First-principles data

## wurtzite GaN (0001) film sandwiched between short-circuited RuO<sub>2</sub>-terminated SrRuO<sub>3</sub>(001) electrodes, 8 cation planes thick, cubic perovskite SrRuO3 strained to fit the film, single domain, at the interface that the polarization points away from
r2SCAN+rVV10 results
remark: not checked against measurements; an electrode reconstructed; an interface reacted
film–electrode spacing, measured from the outermost cations to the first electrode plane: 2.66 Å
buckling of the first electrode layer: 2.98 Å
electrode Bader charge (half nearest the interface): -0.03 e/nm²
average Bader charge of the film's outermost N atoms: -1.27 e
maximum height of the film's N atoms above its outermost cation plane: 1.76 Å